First-principles data

β-Si₃N₄(0001) surface with OH and NH densities of 6.0 and 6.0 nm⁻², respectively, reaction O-H* + HfCp2Cl2 → O-Hf(C5H5)Cl2* + CpH (HfCp2Cl2 = dichlorobis(cyclopentadienyl)hafnium), 1.50 nm² cell
functional: rev-vdW-DF2//r²SCAN+rVV10
remark: r2SCAN+rVV10 missed its lab check on barriers; the slab has a lower form
energy barrier with respect to the adsorbed state: 1.60 eV
transition-state energy relative to the separated reactants: 0.95 eV

(001) silicon with a SiO₂ overlayer, Si dangling bond (backed by three Si, a model of the Pb1 centre) near the interface, 0.7 Å into the Si from interface 2
functional: hybrid DFT (HSE06)
remark: one site in one model; this method failed its lab check
Fermi energy relative to the Si VBM at which charge states 0 and -1 are equally stable: 0.95 eV

Te at the Σ5 (310)[001] symmetric tilt grain boundary in fcc Ag, most stable site, one solute atom per 1.07 nm²
functional: DFT (r2SCAN)
smallest Te-Ag spacing around the Te solute: 3.00 angstrom
Bader charge on the Te solute atom: -0.23 e
Te solute Voronoi volume: 22.8 Å^3

gaseous isopropoxodimethylindium (InMe2(OiPr)), C atom (bonded to H, O and 2 C), isolated molecule
functional: r²SCAN ΔSCF on r²SCAN+rVV10 geometries
remark: its lab check passed, but lacked some of these elements
C 1s core-electron binding energy (CEBE) relative to vacuum after calibration to a single measured line: 291.33 eV
C 1s binding energy shift relative to C bonded to 4 H in gas-phase CH₄: 0.49 eV
initial-state contribution to the C 1s core-level shift relative to C bonded to 4 H in gas-phase CH₄: 1.51 eV
final-state effect on the C 1s core-electron binding energy shift from C bonded to 4 H in gaseous CH₄: -1.02 eV

16-formula-unit anatase TiO₂ cell containing 1 Mg_Ti and 1 oxygen vacancy (V_O), lowest arrangement found, stress-free, space group Pm, the ideal anatase cell's axes a ≤ b
functional: DFT (PBEsol)
remark: the same calculation in r2SCAN+rVV10 missed its lab check; the cell is polar, so this may be a frozen ferroelectric's response
frequency of the a-polarised soft phonon: 194 cm⁻¹
b-axis soft-mode frequency: 121 cm⁻¹
soft phonon frequency for polarization along c: 310 cm⁻¹
ratio of the soft-mode dielectric strength to the ionic permittivity along a: 0.13
soft-mode fraction of the ionic dielectric constant along b: 0.22
relative weight of the soft mode in the phonon part of the permittivity (E ∥ c): 0.32

Ga-Zn-O in the amorphous phase (Ga:Zn at. ratio 5:1), O atom (bonded to 3 Ga; 3.44 Å from the defect) at interstitial H (charge -1; as a hydroxyl; nearest metals Ga at 2.4 Å, Ga at 2.6 Å, Ga at 2.6 Å, Ga at 2.8 Å and Zn at 2.8 Å)
functional: HSE06 on r²SCAN geometries
remark: such values missed their lab check; a learned potential made the glass; it may ionize in a larger cell; metals trap two of the electrons, and in HSE06 such forms are almost never as stable as charge +1; includes a lasting rearrangement of the glass
¹⁷O quadrupole coupling constant (C_Q): 6.05 MHz

isolated neutral Ga–Pt atom pair, lowest electronic state found, the interaction energy over the bare nuclei's repulsion
functional: scalar-relativistic r²SCAN
remark: not checked against measurements
screening function at an interatomic distance of 0.35 Å: 0.0841
screening function at an interatomic distance of 0.4 Å: 0.0656
screening function at an interatomic distance of 0.45 Å: 0.0520
screening function at an interatomic distance of 0.5 Å: 0.0415
screening function at an interatomic distance of 0.6 Å: 0.0261
screening function at an interatomic distance of 0.7 Å: 0.0167

wurtzite GaN (P6₃mc, no. 186), Ga self-interstitial (Gaᵢ), net spin 0 μB at charge +3 and 1 μB at charge +2
functional: DFT (r2SCAN)
offset ΔQ of the potential energy curve minima for charge states +3 and +2: 2.78 amu^½ Å
ΔR_max between charge states +3 and +2: 0.16 angstrom

short-circuited TiN(111)/Pca2_1-Hf₀.₅Zr₀.₅O₂(001)/TiN(111) heterostructure with each electrode terminated by its Ti plane, 8 cation planes thick, ordered alloy, rock-salt TiN strained to fit the film, abrupt single-domain model, polarization counted from cubic fluorite, with 1 O removed for each outermost cation at its top interface, polarized toward the top interface
functional: TASK on r²SCAN+rVV10 geometries
remark: not checked against measurements; a band edge is near the Fermi level in r2SCAN+rVV10, so carriers may spill into the film
normal component of the electric field within the film (negative if directed against the polarisation): -6.0 MV/cm

wurtzite-structure GaN with 33.3% of its cation sites occupied by Sc, (0001) film at +3% biaxial strain, one quasi-random Ga32Sc16N48 cell
functional: DFT (LDA)
remark: not checked against measurements
a-axis length: 3.368 angstrom
lattice constant c: 4.951 angstrom

amorphous InGaZnO4 (cooled at 270 K/ps), O atom (bonded to 1 In, 1 Ga and 1 Zn; 2.42 Å from the defect) at interstitial H (charge -1; as a hydroxyl; nearest metals Zn at 2.5 Å, In at 2.5 Å, In at 2.7 Å, Zn at 2.7 Å and Zn at 2.8 Å)
functional: DFT (r2SCAN)
remark: such values missed their lab check; a learned potential made the glass; the structure isn't a minimum in HSE06; it may ionize in a larger cell; metals trap two of the electrons, and in HSE06 such forms are almost never as stable as charge +1; includes a lasting rearrangement of the glass
¹⁷O quadrupole coupling constant (C_Q): 5.05 MHz
quadrupole asymmetry parameter η: 0.28

fluorinated anatase TiO₂(101), with 10.3 F per nm², reaction Ti* + F* + Sn(acac)2(g) → Ti(acac)* + SnF(acac)(g) at a top Ti atom (originally bonded to 4 O and 2 F), 1.16 nm² cell
functional: rev-vdW-DF2//r²SCAN+rVV10
remark: not checked against measurements
reaction energy of the ligand uptake step: -0.36 eV